DFT results

We ran LAK + Boltzmann transport with a constant mean free path on the lanthanum osmium carbide La7Os4C9 [C2/m] (r²SCAN geometry, b < c < a setting) (remark: the same calculation in r2SCAN missed its lab check) and found that its ordinary weak-field Hall coefficient at 295 K (negative if electron-like) (averaged over directions) is 9.24 ×10⁻¹⁰ m³/C.
When hcp Ca [P63/mmc] (r2SCAN structure) is calculated with HSE06 + Boltzmann transport with a constant relaxation time (remark: the same calculation in r2SCAN missed its lab check on Hall coefficients for a constant mean free path; the mean Hall coefficient's sign depends on the scattering that is assumed), the ordinary weak-field Hall coefficient at 295 K (negative if electron-like) (field along a) is -0.688 ×10⁻¹⁰ m³/C, the ordinary weak-field Hall coefficient at 295 K (negative if electron-like) (field along c) is 0.590 ×10⁻¹⁰ m³/C and the ordinary weak-field Hall coefficient at 295 K (negative if electron-like) (averaged over directions) is -0.262 ×10⁻¹⁰ m³/C.
We ran HSE06 + Boltzmann transport with a constant mean free path on the rhodium telluride Rh3Te8 [R-3] (r2SCAN-relaxed structure) (remark: the same calculation in r2SCAN missed its lab check; without dispersion, so weakly bound layers or chains may lie too far apart; so anisotropic that a polycrystal's value can lie far from the mean) and found that its ordinary weak-field Hall coefficient at 295 K (negative if electron-like) (field along a) is -16.7 ×10⁻¹⁰ m³/C, its ordinary weak-field Hall coefficient at 295 K (negative if electron-like) (field along c) is -14.3 ×10⁻¹⁰ m³/C and its ordinary weak-field Hall coefficient at 295 K (negative if electron-like) (averaged over directions) is -15.9 ×10⁻¹⁰ m³/C.
We ran r²SCAN + SOC + Boltzmann transport with a constant mean free path on the lutetium aluminum silicide Lu2AlSi2 [Immm] (r²SCAN geometry, a < b < c setting) (remark: the same calculation in r2SCAN missed its lab check; so anisotropic that a polycrystal's value can lie far from the mean) and found that its ordinary weak-field Hall coefficient at 295 K (negative if electron-like) (field along a) is 4.71 ×10⁻¹⁰ m³/C, its ordinary weak-field Hall coefficient at 295 K (negative if electron-like) (field along b) is 5.44 ×10⁻¹⁰ m³/C, its ordinary weak-field Hall coefficient at 295 K (negative if electron-like) (field along c) is 2.46 ×10⁻¹⁰ m³/C and its ordinary weak-field Hall coefficient at 295 K (negative if electron-like) (averaged over directions) is 4.20 ×10⁻¹⁰ m³/C.
When Zr3Ga5 intermetallic [Cmcm] (geometry optimized at the r²SCAN level, axis convention b < a < c) is calculated with PBEsol + Boltzmann transport with a constant mean free path (remark: the same calculation in r2SCAN missed its lab check), the ordinary weak-field Hall coefficient at 295 K (negative if electron-like) (field along a) is 8.77 ×10⁻¹⁰ m³/C, the ordinary weak-field Hall coefficient at 295 K (negative if electron-like) (field along b) is 5.49 ×10⁻¹⁰ m³/C, the ordinary weak-field Hall coefficient at 295 K (negative if electron-like) (field along c) is 4.21 ×10⁻¹⁰ m³/C and the ordinary weak-field Hall coefficient at 295 K (negative if electron-like) (averaged over directions) is 6.15 ×10⁻¹⁰ m³/C.
When the hafnium cobalt arsenide HfCoAs [Pnma] (geometry optimized at the r²SCAN level, axis convention b < a < c) is calculated with HSE06 + Boltzmann transport with a constant mean free path (remark: the same calculation in r2SCAN missed its lab check; its Fermi surface is small, so slight doping could change this greatly), the ordinary weak-field Hall coefficient at 295 K (negative if electron-like) (field along a) is -398 ×10⁻¹⁰ m³/C, the ordinary weak-field Hall coefficient at 295 K (negative if electron-like) (field along b) is -12.1 ×10⁻¹⁰ m³/C, the ordinary weak-field Hall coefficient at 295 K (negative if electron-like) (field along c) is 252 ×10⁻¹⁰ m³/C and the ordinary weak-field Hall coefficient at 295 K (negative if electron-like) (averaged over directions) is -52.4 ×10⁻¹⁰ m³/C.
We ran PBEsol + Boltzmann transport with a constant mean free path on Pt7Cu [Fm-3m] (r2SCAN structure) (remark: the same calculation in r2SCAN missed its lab check; the mean Hall coefficient's sign depends on the scattering that is assumed) and found that its ordinary weak-field Hall coefficient at 295 K (negative if electron-like) is 0.165 ×10⁻¹⁰ m³/C.
We ran PBEsol + Boltzmann transport with a constant mean free path on MoNi3 [Pmmn] (r2SCAN structure, axes a < c < b) (remark: the same calculation in r2SCAN missed its lab check; a component's sign depends on the scattering that is assumed; so anisotropic that a polycrystal's value can lie far from the mean) and found that its ordinary weak-field Hall coefficient at 295 K (negative if electron-like) (field along a) is 0.555 ×10⁻¹⁰ m³/C, its ordinary weak-field Hall coefficient at 295 K (negative if electron-like) (field along b) is 1.85 ×10⁻¹⁰ m³/C, its ordinary weak-field Hall coefficient at 295 K (negative if electron-like) (field along c) is -0.140 ×10⁻¹⁰ m³/C and its ordinary weak-field Hall coefficient at 295 K (negative if electron-like) (averaged over directions) is 0.757 ×10⁻¹⁰ m³/C.
We ran PBEsol + Boltzmann transport with a constant relaxation time on ThSi2-type BaGe2 [I41/amd] (r2SCAN structure) (remark: the same calculation in r2SCAN missed its lab check on Hall coefficients for a constant mean free path) and found that its ordinary weak-field Hall coefficient at 295 K (negative if electron-like) (field along a) is 3.50 ×10⁻¹⁰ m³/C, its ordinary weak-field Hall coefficient at 295 K (negative if electron-like) (field along c) is 1.88 ×10⁻¹⁰ m³/C and its ordinary weak-field Hall coefficient at 295 K (negative if electron-like) (averaged over directions) is 2.96 ×10⁻¹⁰ m³/C.
When Lu2Ni12As7 [P-6] (r2SCAN structure) is calculated with HSE06 + Boltzmann transport with a constant mean free path (remark: the same calculation in r2SCAN missed its lab check; so anisotropic that a polycrystal's value can lie far from the mean), the ordinary weak-field Hall coefficient at 295 K (negative if electron-like) (field along a) is 6.57 ×10⁻¹⁰ m³/C, the ordinary weak-field Hall coefficient at 295 K (negative if electron-like) (field along c) is 8.45 ×10⁻¹⁰ m³/C and the ordinary weak-field Hall coefficient at 295 K (negative if electron-like) (averaged over directions) is 7.20 ×10⁻¹⁰ m³/C.
When La4B2CI5 [C2/m] (r²SCAN geometry, b < c < a setting) is calculated with HSE06 + Boltzmann transport with a constant mean free path (remark: the same calculation in r2SCAN missed its lab check; without dispersion, so weakly bound layers or chains may lie too far apart; a component's sign depends on the scattering that is assumed; so anisotropic that a polycrystal's value can lie far from the mean; numerically unsure, as it hardly conducts in one direction), the ordinary weak-field Hall coefficient at 295 K (negative if electron-like) (averaged over directions) is 215 ×10⁻¹⁰ m³/C.
We ran r²SCAN + Boltzmann transport with electron-phonon scattering on CsCl-type LiPd [Pm-3m] (remark: this method missed its lab check on Hall coefficients for a constant mean free path) and found that its ordinary weak-field Hall coefficient at 295 K (negative if electron-like) is -1.07 ×10⁻¹⁰ m³/C and its phonon-limited Hall mobility at 295 K is 40 cm²/(V s).